DFT results

Ta at the Σ7 (321)[-111] symmetric tilt grain boundary in fcc Cu, substituting for Cu 3.0 Å from the boundary plane, one solute atom per 0.96 nm² / DFT (r2SCAN) (remark: this method missed its lab check) / segregation energy from a substitutional site in bulk Cu (negative if bound): -0.39 eV
titanium segregated at the Cu(111)∥W(110) coincidence interface, 1.11 nm² of interface per solute atom, supercell with 10:8 surface cells, rotation angle 5.3°, in-plane strains in W of -0.3% and -2.3% / DFT (PBEsol) (remark: not checked against measurements; an idealized interface, with no sites tried inside the W) / segregation energy from a substitutional site in bulk Cu (negative if bound) (most stable site): -0.47 eV
vanadium segregated at the Cu(111)∥Ru(0001) coincidence interface, 0.72 nm² of interface per solute atom, supercell with 13:12 surface cells, rotation angle 16.1°, in-plane strains in Ru of -2.7% and -2.7% / DFT (r2SCAN) (remark: not checked against measurements; an idealized interface, with no sites tried inside the Ru) / segregation energy from a substitutional site in bulk Cu (negative if bound) (most stable site): -0.94 eV
Ru at the coincidence interface of Cu(111) with Ti(0001), most stable interstitial site that displaces no host atom, one solute atom per 0.66 nm², matched at 4:3 surface cells, rotated by 30°, Ti strained by -0.6% and -0.6% / DFT (r2SCAN) (remark: not checked against measurements; an idealized interface, with no sites tried inside the Ti) / segregation energy from a substitutional site in bulk Cu (negative if bound): 0.44 eV
Pt at the coincidence interface of Cu(111) with Ta-terminated WC-type TaN(0001), substituting for Cu 1.1 Å from the interface plane, one solute atom per 0.66 nm², matched at 4:3 surface cells, rotated by 30°, TaN strained by -0.6% and -0.6% / DFT (r2SCAN) (remark: not checked against measurements; an idealized interface, with no sites tried inside the TaN) / segregation energy from a substitutional site in bulk Cu (negative if bound): 0.01 eV
lithium at the coincidence-lattice interface of copper (111) with the nitrogen-terminated (111) face of TiN, substituting on the most compressed Cu site, one solute atom per 0.66 nm², matched at 4:3 surface cells, rotated by 30°, TiN strained by -2.4% and -2.4% / DFT (r2SCAN) (remark: not checked against measurements; an idealized interface, with no sites tried inside the TiN) / segregation energy from a substitutional site in bulk Cu (negative if bound): -0.38 eV
interfacial Be in the Cu(111)/Si3N4(0001) coincidence interface (beta polymorph of Si3N4), area per solute 0.50 nm², supercell with 9:1 surface cells, rotation angle 0°, in-plane strains in Si3N4 of -0.3% and -0.3% / DFT (PBEsol) (remark: not checked against measurements; an idealized interface, with no sites tried inside the Si3N4) / segregation energy from a substitutional site in bulk Cu (negative if bound) (most stable site): -0.50 eV
molybdenum at the coincidence-lattice interface between Cu(111) and the N-terminated (000-1) face of wurtzite-structure AlN, substituting on the most compressed Cu site, one solute atom per 0.72 nm², matched at 13:9 surface cells, rotated by 13.9°, AlN strained by -2.2% and -2.2% / DFT (r2SCAN) (remark: not checked against measurements; an idealized interface, with no sites tried inside the AlN; the cell's two interfaces act on each other across the thin layer) / segregation energy from a substitutional site in bulk Cu (negative if bound): -0.37 eV
Ca at the coincidence-site-lattice interface Cu(111)/bcc Ta(110), 0.78 nm² of interface per solute atom, supercell with 14:10 surface cells, rotation angle 10.2°, in-plane strains in Ta of 3.1% and -2.7% / DFT (r2SCAN) (remark: not checked against measurements; an idealized interface, with no sites tried inside the Ta) / segregation energy from a substitutional site in bulk Cu (negative if bound) (most stable site): -0.45 eV
Ru at the coincidence interface of Cu(111) with two sheets of 2H-MoS2, area per solute 1.04 nm², supercell with 19:12 surface cells, rotation angle 6.6°, in-plane strains in MoS2 of -0.2% and -0.2% / r2SCAN+rVV10 (remark: not checked against measurements; an idealized interface, with no sites tried inside the MoS2) / segregation energy from a substitutional site in bulk Cu (negative if bound) (most stable site): -0.47 eV
Ge at the Cu(111)/α-quartz SiO2(0001) coincidence interface with O-terminated SiO2, area per solute 0.66 nm², supercell with 4:1 surface cells, rotation angle 0°, in-plane strains in SiO2 of 2.8% and 2.8% / RPBE (remark: not checked against measurements; an idealized interface, with no sites tried inside the SiO2) / segregation energy from a substitutional site in bulk Cu (negative if bound) (most stable site): -0.39 eV